Crystal & Space group & System & Method & Remark & Result \\
\hline
CuSe2 & Pa-3 & - & WC & - & density of electronic states g(E) within roughly 0.4 eV on either side of the Fermi level 0.568 states/eV per atom \\
cubic Laves phase Ir$_2$Y & - & Ni dopant on an Ir site, substitution level 1/16 & PBEsol & - & density of electronic states g(E) within roughly 0.4 eV on either side of the Fermi level 0.708 states/eV per atom \\
CoFe$_2$O$_4$ (cobalt ferrite) & Fd$\bar{3}$m & - & PBEsol & - & density of electronic states g(E) within roughly 0.4 eV on either side of the Fermi level 0.809 states/eV per atom; spin polarization around the Fermi energy -91.66 %; maximum local spin moment 2.193 Bohr magnetons \\
In$_2$CaSi$_2$ & P4mm & - & r2SCAN+D4 & - & density of electronic states g(E) within roughly 0.4 eV on either side of the Fermi level 0.152 states/eV per atom \\
Sc2BC2 & I4/mmm & - & LDA & - & density of electronic states g(E) within roughly 0.4 eV on either side of the Fermi level 0.372 states/eV per atom \\
Nb2AlC MAX phase & P63/mmc & under -0.75% of biaxial strain in the (0001) plane (on the ordered crystal's own axes) & PBE & - & density of electronic states g(E) within roughly 0.4 eV on either side of the Fermi level 0.363 states/eV per atom \\
Nb3Mo3Al2C4 & P-3m1 & Ti substituting for Mo (6-fold site), 16.7% Ti & r²SCAN & - & density of electronic states g(E) within roughly 0.4 eV on either side of the Fermi level 0.417 states/eV per atom \\
Sn$_3$HfSe$_8$ & P2/m & - & LDA & - & density of electronic states g(E) within roughly 0.4 eV on either side of the Fermi level 0.179 states/eV per atom \\
ZrN & I4/mmm & Hf substituting for Zr, under -0.75% of biaxial strain in the (001) plane, 1 in 16 & PBE & - & density of electronic states g(E) within roughly 0.4 eV on either side of the Fermi level 0.317 states/eV per atom \\
Ti4Al3Si5 & Cm & - & r²SCAN & - & density of electronic states g(E) within roughly 0.4 eV on either side of the Fermi level 0.417 states/eV per atom; excess enthalpy over a mechanical mixture of Cmcm TiSi$_2$ and Cmcm TiAl$_2$ -11.23 meV/atom \\
Ta$_2$HfSi$_6$ & C222 & - & r²SCAN & - & density of electronic states g(E) within roughly 0.4 eV on either side of the Fermi level 0.227 states/eV per atom \\
HgSnSeTe & Pm & biaxially strained by -1.6% in the (100) plane (tetragonal {100}) & r2SCAN+rVV10 & doubtful & density of electronic states g(E) within roughly 0.4 eV on either side of the Fermi level 0.334 states/eV per atom \\
Zr$_4$CN$_3$ & Pm$\bar{3}$m & - & r²SCAN & - & density of electronic states g(E) within roughly 0.4 eV on either side of the Fermi level 0.296 states/eV per atom \\
NbTiSi$_4$ & F222 & Mn dopant on a Ti site, substitution level 1/6 & r²SCAN & - & density of electronic states g(E) within roughly 0.4 eV on either side of the Fermi level 0.284 states/eV per atom; spin polarization around the Fermi energy 4.79 %; total spin magnetic moment of the cell 2.84 Bohr magnetons; maximum local spin moment 2.833 Bohr magnetons \\
1T-titanium diselenide & - & P dopant on a Se site, with 12.5% phosphorus & LDA & - & density of electronic states g(E) within roughly 0.4 eV on either side of the Fermi level 0.314 states/eV per atom \\
YCl & - & S substituting for Cl in a sheet, 25% S & LDA & - & density of electronic states g(E) within roughly 0.4 eV on either side of the Fermi level 0.925 states/eV per atom \\